compound & system & theory & remark & result \\
\hline
initially clean Cu(110) surface with N at a coverage of 11.2 × 10¹⁴ cm⁻² & recoil ejection of N from the surface, kick along the outward normal to the N atom, which has 4 N-Cu bonds to the surface and is outermost, 0.72 nm² cell at 0 K, one trajectory after a recoil of 6.331 eV & r²SCAN molecular dynamics & - & kinetic energy of N along the surface normal at t = 82.36 fs 0.55 eV \\
amorphous multicomponent oxide with In, Ga and Zn cations in a mole ratio of 2:1:3 & O atom (bonded to 2 In and 2 Zn at 1.94 to 2.59 Å), defect-free, quenched sample 5 & LAK on r²SCAN geometries & such values missed their lab check; a learned potential made the glass & ¹⁷O C_Q -1.70 MHz \\
the reaction Ti(N(CH3)2)3(Cp)* + H* → Ti(N(CH3)2)3* + CpH* on N/Ti-terminated TiN(100) & - & rev-vdW-DF2 & this method puts whole depositions too far uphill & energy of reaction with all species adsorbed separately -1.02 eV \\
the reaction N2O* → N2* + O* on Mo(110) precovered with 2.3 (Cp) per nm² & 1.75 nm² cell & harmonic transition-state theory on optB88-vdW//rev-vdW-DF2 & the same calculation in rev-vdW-DF2 missed its lab check on clean surfaces' barriers; an adsorbed state may be short-lived; it may split as it lands & log10 of the forward rate constant in s⁻¹ at 200 °C 13.0; log10 of the forward rate constant in s⁻¹ at 300 °C 13.1; log10 of the forward rate constant in s⁻¹ at 400 °C 13.1 \\
a Ge vacancy near the interface of SiO2 on Si0.5Ge0.5(001) strained to Si & 3.3 Å into the Si0.5Ge0.5 from interface 2, at a site bonded to 2 Ge + 2 Si, Fermi level at the VBM of Si0.5Ge0.5, against Ge & HSE & one site in one model; a nearby site is lower; a lower state of another sort isn't counted; not converged with the cell's size; not checked against measurements & ΔE$_{f}$, charge state -1 3.71 eV \\
reaction cyclo[CH(SiI$_{3}$)CHCHCHCH]* → cyclo[CH(SiI$_{2}$)CHCHCHCH]* + I* on Si/Ti-terminated C54-TiSi$_{2}$(131) (axes a < b < c) & - & optB88-vdW//rev-vdW-DF2 & not checked against measurements & energy of reaction with all species adsorbed separately -2.10 eV \\
reaction Ru(Me-amd)2(CO)2* → Ru(Me-amd)2(CO)* + CO* on Ru(0001) & Me-amd: N,N'-dimethylacetamidinate & harmonic transition-state theory on r²SCAN+rVV10//rev-vdW-DF2 & the same calculation in rev-vdW-DF2 missed its lab check on barriers; the barrier may be far too high, as the path may not begin at the reactant's lowest pose & log10 of the forward rate constant in s⁻¹ at 200 °C 9.3; log10 of the forward rate constant in s⁻¹ at 300 °C 9.9; log10 of the forward rate constant in s⁻¹ at 400 °C 10.3; log10(k$_{rev}$/s⁻¹) at 300 °C, per site at unit coverages 7.5 \\
baddeleyite-type hafnium dioxide & substitutional aluminum on the hafnium site next to an oxygen vacancy (AlHf–VO), on the O site with 4 Hf neighbours at a mean 2.20 Å, net spin 1 μB at charge 0 and 0 μB at charge -1, in a metastable form at charge 0 & r²SCAN & - & offset ΔQ of the potential energy curve minima for charge states 0 and -1 2.74 amu^½ Å; maximum displacement of any atom between the q = 0 and q = -1 geometries 0.10 Å \\
reaction MoH2Cp2* + H* → MoHCp2* + H2* on Mo/N-terminated β-Mo2N(001) & - & harmonic transition-state theory on RPBE//rev-vdW-DF2 & an adsorbate's ring lies on the surface, and has nearly left its metal; only an estimate, as no saddle converged & lg(k$_{f}$/s⁻¹) at 200 °C, site-normalised, unit coverages -11.6; lg(k$_{f}$/s⁻¹) at 300 °C, site-normalised, unit coverages -7.3; lg(k$_{f}$/s⁻¹) at 400 °C, site-normalised, unit coverages -4.2; log10(k$_{rev}$/s⁻¹) at 300 °C, per site at unit coverages -1.9 \\
amorphous InZnO_x (In/Zn = 1/3) & O atom (bonded to 1 In and 3 Zn at 2.00 to 2.15 Å), defect-free, quenched sample 7 & r²SCAN with semicore states & such values missed their lab check; a learned potential made the glass & ¹⁷O C_Q 3.42 MHz \\
Si–H-terminated 4H-SiC(0001) (one H on each outermost Si) & recoil ejection of C from the surface, kick along the outward normal to the C atom, which has 4 C-Si bonds to the surface and lies 2.10 Å below the highest atom, 0.98 nm² cell at 0 K, one trajectory after a recoil of 19.71 eV & r²SCAN molecular dynamics & - & restoring force F acting on the recoiling C atom at 3.08 fs 5.66 eV/Å; restoring force F acting on the recoiling C atom at 6.42 fs 6.35 eV/Å; restoring force F acting on the recoiling C atom at 9.5 fs 7.90 eV/Å; restoring force F acting on the recoiling C atom at 13.89 fs 4.91 eV/Å; restoring force F acting on the recoiling C atom at 18.87 fs 4.65 eV/Å; restoring force F acting on the recoiling C atom at 25.56 fs 3.28 eV/Å \\
hydroxylated monoclinic ZrO2(001), with 7.5 bridging OH per nm² & band of the O-H stretch of hydrogen-bonded OH bonded to two Zr (the lower in wavenumber of 2 such; one mode per cell) at the reacting site after the step O-H* + SiMe3(NMe2) → O-SiMe3* + HNMe2, 1.1 nm² cell & rev-vdW-DF2 & the product may have lower forms & average bond length for the stretching mode 0.998 Å \\
migration of the C atom deeper into Al$_{3}$Ti at its Al-terminated (110) surface & 1.4 C atoms/nm², from its most stable site up to 2.15 Å deep to that 2.15 to 5 Å deep & rev-vdW-DF2 + harmonic transition-state theory & not checked against measurements; a whole plane shifted sideways, so it may depend on the slab's size & rate constant at 200 °C expressed as log₁₀(k/s⁻¹) -9.0; rate constant at 300 °C expressed as log₁₀(k/s⁻¹) -5.2; rate constant at 400 °C expressed as log₁₀(k/s⁻¹) -2.4 \\
the reaction Si2H6* → 2 SiH3* on Ni-terminated δ-Ni2Si(100) (axes b < a < c) precovered with 2.9 PF3 per nm² & 1.05 nm² cell & harmonic transition-state theory on rev-vdW-DF2 & this method missed its lab check on clean surfaces' barriers; the layer rearranges into a higher form than its reference, and a lower one may exist; the barrier may be too high, as the path starts above the reactants' lowest state; the saddle has no imaginary mode on a rigid slab; the barrier may be too low, as DFT didn't follow the whole path; an earlier saddle may be higher & log10(k$_{rev}$/s⁻¹) at 300 °C, per site at unit coverages 0.6 \\
SiO2 on Si(001) under 1.5% biaxial compression & Si atom (bonded to 3 Si at 2.34 to 2.40 Å; 3.5 Å from the defect's centre; 7.6 Å into the Si from the interface) at a Si vacancy (charge -1; spin moment 1 μB; 7.7 Å into the Si from the interface) in a stack & PBEsol ΔSCF on HSE06 geometries & atoms' shifts narrowly missed their lab check; one small model of the interface; the frozen core made Si's shifts 12% too large in test molecules; not converged with the cell's size & initial-state contribution to the Si 2p core-level shift relative to the same atom without the defect -0.45 eV \\
amorphous Ga-Zn oxide (Ga:Zn = 2:1) & H atom (of a hydroxyl; nearest O at 0.973 and 2.04 Å; its O has Zn at 2.03 Å (which has 4 O), Ga at 2.09 Å (5 O), Zn at 2.09 Å (4 O)) at interstitial H (charge +1; as a hydroxyl; nearest metals Ga at 2.3 Å, Zn at 2.5 Å, Zn at 2.5 Å, Ga at 2.9 Å and Ga at 3.1 Å) & LAK on r²SCAN geometries & such values missed their lab check, which had only other elements; a learned potential made the glass & ²H quadrupole coupling constant C_Q 0.276 MHz; asymmetry parameter of the nuclear quadrupole interaction 0.03 \\